formula; case; theory; remark; result
amorphous In-Ga oxide (In:Ga = 1:5); O atom (neighbours Ga at 1.80 Å (which has 4 O), Ga at 1.90 Å (5 O), Ga at 2.10 Å (5 O)), defect-free, quenched sample 4, 1 eV broadening, energy scale calibrated to ZnO's measured peak; r2SCAN with half a core hole; "such values missed their lab check; a learned potential made the glass"; "photon energy at which the O K-edge absorption cross section first reaches 0.25 Mb 532.52 eV; O K-edge XAS centroid (528–548 eV) 539.29 eV; location of the 1st of 2 maxima in the O K-edge absorption cross-section 534.3 eV; O K-edge XAS peak position (peak 2 of 2) 539.3 eV"
In-Ga-O in the amorphous phase (In:Ga at. ratio 2:1); O atom (neighbours Ga at 2.08 Å (which has 5 O), In at 2.14 Å (6 O), In at 2.19 Å (6 O), In at 2.22 Å (6 O)), defect-free, quenched sample 6, 1 eV broadening, energy scale calibrated to ZnO's measured peak; r2SCAN with half a core hole; "such values missed their lab check; a learned potential made the glass"; "photon energy at which the O K-edge absorption cross section first reaches 0.25 Mb 531.78 eV; O K-edge XAS centroid (528–548 eV) 538.54 eV; location of the 1st of 3 maxima in the O K-edge absorption cross-section 533.6 eV; O K-edge XAS peak position (peak 2 of 3) 538.6 eV; O K-edge XANES peak position (peak 3 of 3) 546.0 eV"
In-Zn-O in the amorphous phase (In:Zn at. ratio 1:1); O atom (neighbours Zn at 1.94 Å (which has 4 O), In at 2.13 Å (5 O), In at 2.24 Å (5 O), In at 2.24 Å (6 O)), defect-free, quenched sample 6, 1 eV broadening, energy scale calibrated to ZnO's measured peak; r2SCAN with a full core hole; "such values missed their lab check; a learned potential made the glass"; "photon energy at which the O K-edge absorption cross section first reaches 0.25 Mb 531.63 eV; O K-edge XAS centroid (528–548 eV) 538.25 eV; location of the 1st of 3 maxima in the O K-edge absorption cross-section 533.4 eV; O K-edge XAS peak position (peak 2 of 3) 538.1 eV; O K-edge XANES peak position (peak 3 of 3) 545.6 eV"
In-Ga-O in the amorphous phase (In:Ga at. ratio 1:1); "O atom (neighbours Ga at 1.92 Å (which has 6 O), In at 2.03 Å (4 O), In at 2.20 Å (6 O); 3.03 Å from the defect) at an O vacancy (charge 0; the missing O was bonded to 1 In and 2 Ga; nearest metals In at 1.3 Å, Ga at 1.6 Å, In at 3.5 Å, Ga at 3.5 Å and Ga at 3.5 Å), 1 eV broadening, energy scale calibrated to ZnO's measured peak"; LAK with a full core hole on r2SCAN geometries; "such values missed their lab check; a learned potential made the glass; includes a lasting rearrangement of the glass"; "photon energy at which the O K-edge absorption cross section first reaches 0.25 Mb 530.31 eV; O K-edge XAS centroid (528–548 eV) 538.38 eV; location of the 1st of 3 maxima in the O K-edge absorption cross-section 530.9 eV; O K-edge XAS peak position (peak 2 of 3) 534.0 eV; O K-edge XANES peak position (peak 3 of 3) 540.7 eV"